Computed values

Crystal & Symmetry & Case & Theory & Remark & Result \\
\hline
NiWAs₂ & P6₃/mmc & - & LDA & - & formation energy -0.2 eV atom⁻¹ \\
SnMo₂S₈ & P3̄m1 & - & LDA & - & average DOS within approximately ±0.4 eV of the Fermi level 0.518 states/eV per atom \\
C₇H₆ClNO₄S & P1̄ & -0.5% axial strain in the [001] direction & HSE12 & doubtful: the cell may not be fully relaxed & calculated minimum direct band gap 4.014 eV \\
alpha-Y2Si2O7 & P-1 & -0.5% uniaxial strain along [001] & r²SCAN & - & ΔE vs. the undeformed cell 0.155 meV per atom; uniaxial stress (tension positive) -0.835 GPa \\